| compound | space group | theory | remark | energy relative to the composition-weighted average of HfO2 and ZrO2 in their Pnma forms [meV/atom] |
|---|---|---|---|---|
| ordered Hf0.5Zr0.5O2 | #31 | r2SCANh | doubtful: it includes the strain energy of another functional's geometry | 1.371 |